First-principles data

* HfZrTiN2 in Cm: r²SCAN-L average DOS within approximately ±0.4 eV of the Fermi level 0.439 states/eV per atom
* (100)-oriented monoclinic Ag2B2SSe3 surface in C2, no. 5, thickness t = 9.0 Å: r2SCAN conduction band minimum below the vacuum level 3.94 eV
* tetragonal OsK2CsO4 in I-4m2, no. 119, Ir substitutional on Os, substituted fraction x = 1/4: r2SCAN degree of spin polarisation around E_F 95.53 %
* Ca4PdIn in C2/c, (010) surface, 13.8 Å film: vdW-DF2 calculated band gap E_g 0.00 eV
* MnS2O6F2 in P-3, sheet, 1 layer: HISS total magnetic moment per atom 0.45 Bohr magnetons per atom
* triclinic LiH3Se2O6 in P1, no. 1, neutral vacant H site (site 2 of 3), periodic cell with 72 atoms: GW (G0W0@r²SCAN) calculated largest E_g near the Fermi energy 3.785 eV, calculated HOMO-LUMO energy gap ΔE_HL 3.218 eV [observed: undoped LiH3Se2O6 (Pc): optical gap = 4.9 eV (single crystal, 298 K, approximate value, optical absorption edge)]
* Ag2HgGeSSe3 in Cm, (010) surface, 4.1 Å film: r2SCAN conduction band minimum below the vacuum level 3.88 eV
* (10-10)-oriented hexagonal Cu3LaGe2 surface in P63/mmc, no. 194, thickness t = 7.1 Å: LDA average DOS within approximately ±0.2 eV of the Fermi level 0.585 states/eV per atom
* tetragonal Ni2PdTiGe2 in P4mm, no. 99, Zn substitutional on Ge (next to 4 Ni, 4 Pd and 1 Ti), substituted fraction x = 1/8: PET-OMat-S (machine-learned potential) ΔE_sub 0.52 eV
* trigonal Ga2In2SSe3 in P3m1, no. 156, neutral vacant Ga site (site 2 of 4), periodic cell with 48 atoms: HSE06+D3(BJ) calculated largest E_g near the Fermi energy 0.490 eV, calculated HOMO-LUMO energy gap ΔE_HL 0.000 eV
* monoclinic AsP3Te6 in Cm, no. 8: PBEsol+D3(BJ) (remark: doubtful: it includes the strain energy of another functional's geometry) formation energy 0.18 eV/atom
* CoLaPO, (100) thin film, approximately 10 Å thick: PBEsol unit-cell parameter a 3.896 Å, cell length b 8.336 Å, average distance from each atom to its closest neighbor 2.200 Å, thickness between the outermost atoms 8.187 Å